Simulation summary

- LiAlSiO<sub>4</sub> (Imma): r²SCAN density 3.49 g/cm³, energy above competing phases 103 meV/atom, cohesive energy 5.97 eV/atom; vs experimental value: LiAlSiO4 (eucryptite): density 2.67 g/cm³ (specific gravity)
- SmMoO<sub>4</sub>Cl (C2/m): HSE06 formation energy -2.6 eV per atom
- LiLuO<sub>2</sub> (I4<sub>1</sub>/amd): PBE0 volume 12 Å³ per atom
- Co<sub>3</sub>SbN (Fd-3m): PBEsol (remark: the magnetic order is undecided) magnetic moment 0.1 μB per atom
- B-phase vanadium dioxide: r²SCAN magnetisation 0.34 T, size of the spin polarisation at Fermi level 100 %, lead of parallel spins over the best other order 10 meV per magnetic atom
- Sr2AuTaO6 (I4/m): r²SCANh formation energy -2.5 eV per atom
- Sr<sub>2</sub>CoOsO<sub>6</sub> (P-1): r²SCAN+U density 7.03 g/cm³, energy above competing phases -42 meV/atom, states at Fermi level 0.15 per eV per atom
- magnesium molybdate (Cmcm): r²SCAN formation energy -2.5 eV per atom; vs experimental value: MgMoO4 (C2/m): formation enthalpy -1400.1 kJ/mol (298 K)